Within MS-PBEl, O at the N position (O_N) (next to 4 Nb, 1 Ti and 1 Zr) in zirconium titanium niobium nitride (Zr2TiNbN4) in P4mm (1/16 substitution) (remark: doubtful: it includes the strain energy of another functional's geometry) is found to have a substitution energy of -1.09 eV.
The (110) surface plane of MgHfIr2 intermetallic in Fm-3m (8.9 Å thick) was studied in GGA-PBEsol (remark: doubtful), where its density of states within about 0.2 eV of the Fermi level equals 0.409 states/eV per atom.
Within LDA, Bi at the Sb position (Bi_Sb) in ordered GaP0.75Sb0.25 in Amm2 (1/4 substitution) (remark: doubtful: it includes the strain energy of another functional's geometry) is found to have a substitution energy of 0.62 eV.
Within GGA-PBEsol, CsNaGeF6 in C2 is found to have a volume of 18.9 Å³/atom.
A (110) film of TaAu2Cu intermetallic (~8 Å thick) was studied in GGA-PBEsol, where its work function equals 4.71 eV.
Within MACE-MPA-0 (machine-learned potential), the (110) surface plane of RhCo3 intermetallic in P4/mmm (5.4 Å thick) is found to have a surface energy of 2.38 J/m2.
Within HSE, the (11-20) surface plane of titanium gold gallium carbide (Ti4AuGaC2) in P-6m2 (6.1 Å thick) (remark: doubtful: it includes the strain energy of another functional's geometry) is found to have a surface energy of 2.34 J/m2.
tantalum vanadium oxide (TaVO5) in Pnma was studied in B3LYP, where its theoretical widest gap near the Fermi level equals 3.876 eV and its theoretical gap between filled and empty levels equals 3.876 eV.